Simulation summary

We ran DD-PBE0 on HSE06 geometries on B on Si's site next to interstitial Cr in diamond cubic Si (Fd-3m) (charge 0, spin 5/2, about C3v symmetry, nucleus: Si with 4 Si at 2.34 to 2.36 Å, 4.81 Å from the atom with the most spin, mean of 3 alike) (remark: the isotropic part lacks core polarization) and found that its isotropic ²⁹Si hyperfine coupling a is -4.81 MHz and its axial ²⁹Si hyperfine coupling b (A∥ = a + 2b) is -0.42 MHz.